crystal & space group & case & theory & remark & surface energy [J/m2] \\
\hline
(130) La2 Mn1 O2 Se2 surface & Cmc2₁ & - & DFT-r2SCAN & - & 0.74 \\
(111̄) double perovskite bismuth nickel manganese oxide surface & P2₁/c & - & DFT-r2SCAN & may be polar & 0.95 \\
(100) Cd1 S4 Sc2 surface & Fd3̄m & - & DFT-r2SCAN & may be polar & 0.80 \\
CdZnGe2P4 & I-4 & (101) surface & r2SCAN+rVV10 & - & 0.94 \\